Task: estimate the r²SCAN+rVV10 result for La$_3$ZnO (space group No. 63).
Answer: second-order elastic constant C$_{44}$ 24.3 GPa, second-order elastic constant C$_{55}$ 32.0 GPa and second-order elastic constant C$_{66}$ 23.4 GPa